rocksalt AlN | LDA+SOC | theoretical bandgap: 4.43 eV [measured: AlN (wurtzite, P63mc): band gap = 6.2 eV (300 K, direct)]
TiW3Al2C2 in P3m1, Ta substituting for W (site 2 of 3), 1 in 12 | PBEsol | a: 2.992 Å | unit-cell edge length c: 13.56 Å | ⟨d⟩ from the doped site to its 3 NNs: 2.141 Å | relative change in mean atomic volume: 0.439 %
HfS4Se2Sn2, neutral selenium vacancy defect (next to 3 Sn) in a sheet, 27-site supercell | HSE06 | theoretical largest eigenvalue gap in the neighborhood of the Fermi level: 1.118 eV | theoretical highest occupied to lowest unoccupied eigenvalue gap: 1.118 eV
Pd3Pb2S2 in R-3m, neutral Pd vacancy, 28-atom cell | PBEsol | largest displacement magnitude among host-lattice atoms: 0.351 Å
rhombohedral indium telluride (InTe) in R3m, No. 160, isolated sheet, 2L | MACE-MPA-0+D3(BJ) (machine-learned potential) | cleavage energy E_cl: 0.30 J/m²
GaSc3O6 in R-3, Zr substituting for Sc (site 1 of 2), 1 in 12 | r2SCAN (remark: doubtful) | total spin moment per cell: 0.059 Bohr magnetons | largest local magnetic moment (spin contribution): 0.007 Bohr magnetons
tetragonal intermetallic Mn2FeNi in P4/mmm, No. 123, (110) face, film thickness 4.0 Å | r2SCAN (remark: doubtful: it includes the strain energy of another functional's geometry) | E_surf: 1.84 J/m²
rhombohedral CIn2Te in R3m, No. 160, (11-20) face, film thickness 5.9 Å | PBEsol | ionization potential (IP): 4.66 eV
tetragonal copper tin oxide (CuSnO2) in P4mm, No. 99, isolated sheet, 1L | PBE+D3(BJ) | average nearest-neighbour interatomic distance: 2.021 Å | geometric thickness (center to center of the outermost atoms): 1.552 Å | a: 3.821 Å
orthorhombic silver copper sulfide (AgCuS) in Cmcm, No. 63, (010) face, film thickness 13.4 Å | r2SCAN | conduction band minimum below the vacuum level: 4.38 eV
TaNbAsP in Imm2 | LDA | density of electronic states g(E) within roughly 0.2 eV on either side of the Fermi level: 0.179 states/eV per atom
cubic GeTe in Fm-3m, (100) surface, 12.0 Å film | r2SCAN | conduction band minimum below the vacuum level: 3.82 eV [measured: GeTe (R3m): electron affinity = 4.2 eV (2e+20 carriers per cm³, from Al-Al2O3-GeTe junction, tunnelling)]
tetragonal barium hafnium zirconium oxide (Ba2HfZrO6) in P4/mmm, No. 123, potassium atom occupying a barium lattice site, 25% K doping | r2SCAN0 | theoretical highest occupied to lowest unoccupied eigenvalue gap: 0.000 eV
zincblende GaP in F-43m, No. 216, (110) face, film thickness 7.8 Å | PET-MAD-S 1.6 (machine-learned potential) | E_surf: 0.88 J/m² [measured: surface energy = 1.9 J/m² (zinc-blende, (110) face)]
ilmenite-type MnNiO3 | PBE | largest local magnetic moment (spin contribution): 2.251 Bohr magnetons [measured: ordered moment = 2.2 μB (for Mn, neutron diffraction)]
monoclinic intermetallic Fe4Co in C2/m, No. 12, (100) face, film thickness 10.4 Å | r2SCAN (remark: doubtful) | density of electronic states g(E) within roughly 0.2 eV on either side of the Fermi level: 1.791 states/eV per atom
monoclinic Ge2NiPd3Pt2Si in Pm, No. 6 | r2SCAN | volume: 14.4 Å^3/atom
InGa3N4 in P-43m | PBE | shear modulus (VRH average): 84.95 GPa | Hill-averaged Young's modulus: 215.5 GPa | energy of mixing ΔE_mix (reference states: GaN and InN, both in space group F-43m): 42.25 meV per atom | VRH Poisson's ratio: 0.269 | empirically predicted hardness H_V: 12.83 GPa | aggregate compressional wave velocity V_P: 6.593 km/s
tetragonal titanium niobium carbide (TiNbC2) in P4/mmm, No. 123, neutral titanium vacancy defect, pure-element reservoirs, 32-atom supercell | rev-vdW-DF2 (remark: doubtful: it includes the strain energy of another functional's geometry) | energy of formation: 6.62 eV
CCaO, (100) surface slab, ca. 9 Å thick, outermost carbon exchanged for germanium | PBEsol | density of electronic states g(E) within roughly 0.2 eV on either side of the Fermi level: 0.470 states/eV per atom
trigonal ordered GaSe0.875S0.125 in P3m1, No. 156, neutral selenium vacancy defect (site 2 of 7), 48-site supercell | PBE+D3(BJ) | average outward movement of the atoms coordinating the defect site: -0.382 Å | largest displacement magnitude among host-lattice atoms: 0.384 Å
monoclinic C3LiN3Na2O3 in Cm, No. 8 | MACE-MPA-0+D3(BJ) (machine-learned potential) (remark: doubtful: the cell and its end members may not have kept one structure) | energy of mixing ΔE_mix (reference states: NaNCO and LiNCO, both in space group R3m): 0.823 meV per atom
Pb2HfTiO6 in P4mm, neutral Hf vacancy, 40-atom cell, from the pure elements | PBEsol (remark: doubtful) | energy of formation: 13.42 eV
triclinic indium gallium arsenide (In4Ga3As7) in P1, No. 1, neutral gallium-on-arsenic antisite defect (next to 1 Ga and 3 In), pure-element reservoirs, 28-atom supercell | MACE-MPA-0 (machine-learned potential) | energy of formation: 1.10 eV
orthorhombic sodium lithium carbide (NaLi2C3) in Imm2, No. 44 | PBEsol | volume: 14.3 Å^3/atom
orthorhombic niobium molybdenum germanide (NbMoGe4) in Pmc21, No. 26, neutral niobium interstitial, 24-site supercell | PBE | density of electronic states g(E) within roughly 0.4 eV on either side of the Fermi level: 0.277 states/eV per atom
trigonal GaIn3SSe3 in P3m1, No. 156, antimony atom occupying a sulfur lattice site, 1 in every 4, with -3% equibiaxial strain parallel to (0001) in the ordered crystal's frame | PBE+D3(BJ) (remark: doubtful) | total spin moment per cell: 0.328 Bohr magnetons | largest local magnetic moment (spin contribution): 0.029 Bohr magnetons
monoclinic ordered Hf0.5Zr0.5S2 in C2/m, No. 12, isolated sheet, 1L | optB88-vdW | directionally averaged hole effective mass (harmonic mean): 0.257 m₀
O2V(R), (001) face, film thickness 7.1 Å | optB86b-vdW+U (remark: doubtful: it includes the strain energy of another functional's geometry) | E_surf: 1.57 J/m²
monoclinic GeNi6Pt2Si3 in Pm, No. 6, arsenic atom occupying a silicon lattice site (site 1 of 3), substitution level 1/6 | rev-vdW-DF2 | density of electronic states g(E) within roughly 0.4 eV on either side of the Fermi level: 0.344 states/eV per atom
tetragonal intermetallic CoPd2Ni2 in I4mm, No. 107, (110) face, film thickness 7.4 Å | PBE (remark: doubtful: it includes the strain energy of another functional's geometry) | E_surf: 1.97 J/m²
tetragonal ordered Hf0.5Ti0.5N in P4/mmm, No. 123, (110) face, film thickness 4.3 Å | PBEsol | density of electronic states g(E) within roughly 0.2 eV on either side of the Fermi level: 0.510 states/eV per atom